Simulation summary

Calculations on the dissociation of adsorbed SiH4 into adsorbed SiH3 and H on CH2CHCH2-precovered Ni/Si-terminated NiSi(111) (1.7 CH2CHCH2/nm²) (1.16 nm² cell) with optB88-vdW//rev-vdW-DF2 (remark: not checked against measurements; it may split as it lands) yield a reaction energy (each species adsorbed separately) of -1.29 eV.
With transition-state theory with Eckart tunneling on ωB97M-V//ωB97X-D3(BJ), we obtain for H + CoH(PF3)4 → H2 + Co(PF3)4 (abstraction, gas phase) (remark: not checked against measurements; in ωB97M-V at 300 °C it's limited by collisions, so only an upper bound; part of the path wasn't followed, so the barrier may be higher; overstated, as the saddle lies below the reactants) a log10 of the rate constant in cm³ molecule⁻¹ s⁻¹ (100 °C, high-pressure limit) of -8.7, a log10 of the rate constant in cm³ molecule⁻¹ s⁻¹ (200 °C, high-pressure limit) of -8.6, a log10 of the rate constant in cm³ molecule⁻¹ s⁻¹ (300 °C, high-pressure limit) of -8.6 and a log10 of the rate constant in cm³ molecule⁻¹ s⁻¹ (400 °C, high-pressure limit) of -8.5.
With RPBE//rev-vdW-DF2, we obtain for IrF* dissociation to Ir* and F* on Ir(111) at a preadsorbed B coverage of 23.3 nm⁻² (1.03 nm² cell) (remark: the surface itself rearranges; the search may have missed a lower arrangement of the layer) an activation barrier from the adsorbed reactant of 1.24 eV, a reverse activation barrier from the separately adsorbed products of 2.01 eV and an energy of the transition state less that on the clean surface, both relative to the gas of -1.62 eV.
Calculations on a C atom (in C2H6GaO; bonded to 3 H and C) of the adsorbed product of the step O-GaEt2* + H2O → O-GaEt(OH)* + C2H6 (earlier: GaEt3 binds at O-H and loses Et as C2H6) on hydroxylated β-Ga2O3(010), with 5.8 terminal OH and 5.8 bridging OH per nm² (coverage 0.73 per nm²) with r2SCAN ΔSCF on r2SCAN+rVV10 geometries (remark: its lab check passed, but had no case like this; the product may have lower forms) yield a core-level C 1s binding energy (from the vacuum level of the adsorbate-free surface, calibrated to one measured line) of 290.03 eV.
With DFT (LDA), we obtain for calcium- and titanium-codoped wurtzite AlN, with 16.7% and 16.7% of cation sites occupied, respectively ((0001) film at 0% biaxial strain, one quasi-random Al32Ca8Ti8N48 cell, uniform polarization reversal through the layered hexagonal structure) (remark: not checked against measurements) a switching barrier of 285.9 meV per formula unit, an energy of the reversed state relative to the start, with the dopants left in place of -5.8 meV per formula unit and a spontaneous polarization (half the charge switched along c) of 119.0 μC/cm².
Calculations on the Ti_Hf–Y_Zr complex in ordered Hf0.5Zr0.5O2 (space group Pc) (polar orthorhombic phase, Hf and Zr in alternate (001) planes, charge 0, spin 1/2, about C1 symmetry) with PBEsol on HSE06 geometries (remark: a lower, rearranged state exists) yield a net spin on all the Hf atoms of 0.00 electrons, a net spin on all the O atoms of 1.04 electrons, a net spin on all the Ti atoms of -0.03 electrons, a net spin on all the Y atoms of 0.00 electrons and a net spin on all the Zr atoms of -0.01 electrons.
With PBEsol ΔSCF on r2SCAN+rVV10 geometries, we obtain for a C atom (in C5H7O; bonded to 3 H and C; one of 2 alike) of reacted acetylacetone (enol) (split into C5H7O (on Ta) and OH (on Ta)) on clean, distorted cubic TaN(100) surface (coverage 0.65 per nm²) (remark: not checked against measurements; the thin slab distorts; the surface is metastable, as it has a lower form; the slab is probably too thin, so it may be 0.4 eV off; other products may be lower) a core-level C 1s binding-energy shift (relative to C bonded to 3 H and C in gaseous Hacac, a mean over 2 such atoms, after adding the adsorbate-free surface's work function) of -2.84 eV.
With DD-r2SCAN, we obtain for the C_La defect in hexagonal lanthana (space group P-3m1) (net spin 2 μB at charge -3 and 1 μB at charge -4) (remark: the same atoms are lower as another defect; such values missed their lab check) a vertical emission energy if radiative (electron capture at charge -3) of 0.14 eV and a vertical photoionization energy (electron release from charge -4) of 2.25 eV.
With DD-PBE0 on HSE06 geometries, we obtain for the Cr_Ti defect in anatase titania (space group I41/amd) (charge +1, spin 1/2, about Cs symmetry, nucleus: O with 1 Cr at 1.78 Å and 2 Ti at 2.02 to 2.03 Å, 1.78 Å from the atom with the most spin) an isotropic ¹⁷O hyperfine coupling a of 3.49 MHz, an axial ¹⁷O hyperfine coupling b (A∥ = a + 2b) of -7.42 MHz, a quadrupole coupling eQVzz/h of ¹⁷O of -2.05 MHz and a net spin on the atom (in its Voronoi cell) of -0.021 electrons.
With PBE0-D4//rev-vdW-DF2, we obtain for solid La(C12H19)3 (C12H19 has SMILES Cc1c(C)c(C)[c-](C(C)C)c1C) (molecular crystal, space group C2/c, 4 formula units per primitive cell) (remark: the same calculation in rev-vdW-DF2 missed its lab check on differences between like compounds) a static sublimation energy (no vibrations) of 140.7 kJ/mol, a sublimation enthalpy at 298 K (estimated as the static energy minus 2RT) of 135.8 kJ/mol and a D4 dispersion part of the static sublimation energy of 172.4 kJ/mol.
With r2SCAN+rVV10, we obtain for a 3-atom Pt cluster on the bare NiAl(110) surface (lowest form found, unreacted with the surface) (remark: this method missed its lab check) a binding energy per atom against isolated adatoms (positive if bound) of 0.16 eV, an energy to detach one atom as an isolated adatom of 0.33 eV, an energy per atom relative to the bulk metal of 0.25 eV and a binding energy per atom against free atoms (positive if bound) of 5.86 eV.
Calculations on RuCp2 adsorbed on bare diamond(100), with symmetric dimers (2×1) (coverage 0.99 per nm², reacted: split into RuC10H8 (on C) and 2 × H (on C), 2 C-H bonds opened) with HSE06-D3//r2SCAN+rVV10 (remark: the same calculation in r2SCAN+rVV10 missed its lab check; other products may be lower) yield a reactive adsorption energy from the gas (negative if exothermic) of -7.03 eV.